DFT results

Q: What does r²SCAN+D4 give for Cd2TeSe (Pmc21) (remark: doubtful: it includes the strain energy of another functional's geometry)?
A: The CdTe–CdSe mixing energy (P63mc endmembers as reference) is 9.258 meV atom⁻¹.

Task: estimate the HSE03 result for Cd8Te3Se5 (Cm) (remark: doubtful: it includes the strain energy of another functional's geometry).
Answer: CdTe–CdSe mixing energy (P63mc endmembers as reference) 11.30 meV atom⁻¹